First-principles data

compound & symmetry & functional & mean density of states in a window of roughly ±0.4 eV centred on E_F [states/eV per atom] \\
\hline
A15 Nb3Pt & Pm-3n & HSE06 & 0.903 \\